Computed values

*CH3OH → *CH2OH + *H on Ru(10-15) predosed with oxygen to 8.9 atoms nm⁻² (surface cell area 1.35 nm²) was studied in r2SCAN+rVV10//rev-vdW-DF2 (remark: not checked against measurements; the search may have missed a lower arrangement of the layer), where its energy of reaction with all species adsorbed separately equals 0.51 eV.
Within r²SCAN, diffusion of the pair of substitutional Cl and a vacancy on Si sites along the (103)[010] symmetric tilt grain boundary in C11b MoSi2 (remark: not checked against measurements) is found to have an energy of the defect at the boundary minus that of the same defect in bulk MoSi2 of -1.44 eV.